DFT results

Calculations on the Rh(acac)3* → Rh(CH3C(O)CHC(CH2)O)(acac)2* + H* step on rhodium (211) bearing 0.6 adsorbed CH3 per nm² (1.78 nm² cell, acac: acetylacetonate) with optB88-vdW//rev-vdW-DF2 (remark: the same calculation in rev-vdW-DF2 missed its lab check on clean surfaces' barriers; any barrier to entering the layer is left out) yield a transition-state level on the energy profile, with the gas-phase reactant as zero of -2.34 eV.
Calculations on the reaction Ir(C2H4)2(Cp)* → Ir(cyclo[CCHCHCHCH])(C2H4)2* + H* on Ir(211) precovered with 7.7 O per nm² (1.82 nm² cell) with r2SCAN+rVV10//rev-vdW-DF2 (remark: the same calculation in rev-vdW-DF2 missed its lab check on clean surfaces' barriers; any barrier to entering the layer is left out) yield a transition-state level on the energy profile, with the gas-phase reactant as zero of -1.61 eV.
With rev-vdW-DF2, we obtain for the dissociation of adsorbed AlH(CH3)2 into adsorbed Al(CH3)2 and H on Al/Ir-terminated IrAl(110) at a preadsorbed Ir coverage of 15.6 nm⁻² (surface cell area 1.02 nm²) (remark: this method missed its lab check on clean surfaces' barriers) a transition-state level on the energy profile, with the gas-phase reactant as zero of -2.92 eV.
Calculations on the transfer of one hydrogen atom from (CH3)3CNH2* to the surface, leaving (CH3)3CNH*, on Mo(110) initially covered with 2.3 Cp rings/nm² (surface cell area 1.75 nm²) with optB88-vdW//rev-vdW-DF2 (remark: the same calculation in rev-vdW-DF2 missed its lab check on clean surfaces' barriers; any barrier to entering the layer is left out) yield a transition-state level on the energy profile, with the gas-phase reactant as zero of -0.38 eV.
Calculations on the reaction Co(tmeda)Cl2* → Co(CH3N(CH3)CH2CHN(CH3)CH3)Cl2* + H* on Si-terminated CoSi2(111) precovered with 6.1 I per nm² (1.49 nm² cell, tmeda: tetramethylethylenediamine) with rev-vdW-DF2 (remark: this method missed its lab check on clean surfaces' barriers; the barrier may be too high, as the path starts above the reactants' lowest state; the layer rearranges into a higher form than its reference, and a lower one may exist; the search may have missed a lower arrangement of the layer) yield a transition-state level on the energy profile, with the gas-phase reactant as zero of 1.94 eV.
Calculations on the reaction SiH3OC(CH3)(CHC(CH3)(O))* → acac* + SiH3* on Ru(10-11) (acac: acetylacetonate) with RPBE//rev-vdW-DF2 (remark: the path may rise further; it probably has a faster way to split; only an estimate, as no saddle converged) yield a transition-state level on the energy profile, with the gas-phase reactant as zero of -0.02 eV.
With RPBE//rev-vdW-DF2, we obtain for *SiHF3 → *SiHF2 + *F on Mo5Si3(110) (Si-terminated) a transition-state level on the energy profile, with the gas-phase reactant as zero of 1.23 eV.
Calculations on SiH3N(CH3)2_ad → N(CH3)2_ad + SiH3_ad on Br-precovered NbSi2(10-12) (Si-term., 6.5 Br_ad/nm²) (surface cell area 1.53 nm²) with RPBE//rev-vdW-DF2 (remark: the surface itself rearranges) yield a transition-state level on the energy profile, with the gas-phase reactant as zero of 3.08 eV.
Calculations on SiCl4(ads) → SiCl3(ads) + Cl(ads) on Mo3Si(110) (Si termination, N precoverage 11.8 nm⁻²) (surface cell area 1.35 nm²) with r2SCAN+rVV10//rev-vdW-DF2 (remark: the same calculation in rev-vdW-DF2 missed its lab check on clean surfaces' barriers; the layer has a lower arrangement that the search missed; the surface itself rearranges; counts from the reactant's rearranged layer; may include a further rebuilding of the surface) yield a transition-state level on the energy profile, with the gas-phase reactant as zero of -0.17 eV.
With rev-vdW-DF2, we obtain for the reaction SiH3N(CH3)2* → N(CH3)2* + SiH3* on Ni-terminated δ-Ni2Si(100) (axes b < a < c) precovered with 5.7 CO per nm² (surface cell area 1.05 nm²) (remark: this method missed its lab check on clean surfaces' barriers; the layer rearranges into a higher form than its reference, and a lower one may exist; only an estimate, as no saddle converged) a transition-state level on the energy profile, with the gas-phase reactant as zero of -0.77 eV and an E_TS(covered) − E_TS(clean), both relative to the gas phase of 0.60 eV.
Calculations on the reaction Ti(CH3)Cl3* → Ti(CH2)Cl3* + H* on Al-terminated γ-TiAl(110) precovered with 3.7 CH3CH(CH2)CH3 per nm² (surface cell area 1.37 nm²) with optB88-vdW//rev-vdW-DF2 (remark: the same calculation in rev-vdW-DF2 missed its lab check on clean surfaces' barriers; the barrier may be too high, as the path starts above the reactants' lowest state; the surface itself rearranges; the layer rearranges into a higher form than its reference, and a lower one may exist; may include a further rebuilding of the surface; any barrier to entering the layer is left out) yield a transition-state level on the energy profile, with the gas-phase reactant as zero of -0.04 eV.
With r2SCAN+rVV10//rev-vdW-DF2, we obtain for Al(CH3)2F* dissociation into Al(CH3)F* and CH3* on Pt(111) (remark: the same calculation in rev-vdW-DF2 missed its lab check; further bonds break past the saddle) a transition-state level on the energy profile, with the gas-phase reactant as zero of -2.83 eV.